First-principles data

At the DFT (r2SCAN) level, Pd3CuAu4 (space group No. 12) shows an ε2 at 0.5 eV excluding the intraband (Drude) term of 38, an ε2 at 0.75 eV excluding the intraband (Drude) term of 22, an ε2 at 1 eV excluding the intraband (Drude) term of 23, an ε2 at 1.25 eV excluding the intraband (Drude) term of 22, an ε2 at 1.5 eV excluding the intraband (Drude) term of 20 and an ε2 at 2 eV excluding the intraband (Drude) term of 15.
At the DFT (r2SCAN) level, Hf6P2S (space group No. 12) shows an ε2 at 3 eV excluding the intraband (Drude) term of 14 and an ε2 at 5 eV excluding the intraband (Drude) term of 8.8.
At the DFT (r2SCAN) level, Hf6CuTe2 (space group No. 189) shows an ε2 at 3 eV excluding the intraband (Drude) term of 13 and an ε2 at 5 eV excluding the intraband (Drude) term of 9.6.
At the DFT (r2SCAN) level, Ti2V3Si4 (space group P21/c) shows an ε2 at 3 eV excluding the intraband (Drude) term of 14 and an ε2 at 5 eV excluding the intraband (Drude) term of 8.6.
At the DFT (r2SCAN) level, LaPd4Sn12 (space group Im-3) shows an ε2 at 0.5 eV excluding the intraband (Drude) term of 105, an ε2 at 0.75 eV excluding the intraband (Drude) term of 75, an ε2 at 1 eV excluding the intraband (Drude) term of 51, an ε2 at 1.25 eV excluding the intraband (Drude) term of 40, an ε2 at 1.5 eV excluding the intraband (Drude) term of 33 and an ε2 at 2 eV excluding the intraband (Drude) term of 31.
At the DFT (r2SCAN) level, LaAg2SnGe (space group No. 107) shows an ε2 at 0.5 eV excluding the intraband (Drude) term of 8.7, an ε2 at 0.75 eV excluding the intraband (Drude) term of 43, an ε2 at 1 eV excluding the intraband (Drude) term of 41, an ε2 at 1.25 eV excluding the intraband (Drude) term of 25, an ε2 at 1.5 eV excluding the intraband (Drude) term of 18 and an ε2 at 2 eV excluding the intraband (Drude) term of 16.
At the DFT (r2SCAN) level, La2Pd3AgGe4 (space group No. 115) shows an ε2 at 0.5 eV excluding the intraband (Drude) term of 52, an ε2 at 0.75 eV excluding the intraband (Drude) term of 35, an ε2 at 1 eV excluding the intraband (Drude) term of 26, an ε2 at 1.25 eV excluding the intraband (Drude) term of 20, an ε2 at 1.5 eV excluding the intraband (Drude) term of 16 and an ε2 at 2 eV excluding the intraband (Drude) term of 12.
According to DFT (r2SCAN), Y3Pt8Zn (space group No. 160) has an ε2 at 3 eV excluding the intraband (Drude) term of 14 and an ε2 at 5 eV excluding the intraband (Drude) term of 6.5.